ε-Ag3Sn(100), 7.2 Å film
functional: LDA
work function φ: 4.65 eV

HfSnS4(010) in Pc, 18.9 Å film
functional: PBE0@PBE
ionization potential: 6.85 eV

LaYAl4 in F-43m, Zr replacing La, 1 in 4
functional: PBE
ΔE_sub: 0.14 eV

InP, (110) film, about 8 Å thick, with As for the outermost P
functional: HSE06@PBE
calculated min. direct gap: 1.717 eV

Ni2CuAl3 in P4mm, Ga replacing Ni (next to 9 Al, 1 Cu and 4 Ni), 1 in 8
functional: PBEsol
density of electronic states g(E) within roughly 0.4 eV on either side of the Fermi level: 0.321 states/eV per atom

Mg3SeTe2 in Imm2, Al substituting for Mg (next to 1 Se and 3 Te), 1 in 15
functional: PBEsol
remark: doubtful
total magnetization of the cell: 0.238 μB
maximum site-projected spin moment: 0.013 μB

PbSiGe2 in P-4m2
functional: PBE
density of electronic states g(E) within roughly 0.4 eV on either side of the Fermi level: 0.099 states/eV per atom

ordered Na0.75Li0.25C in Pmm2
functional: PBE
Γ-point frequency of the computational cell's topmost phonon branch: 1881 1/cm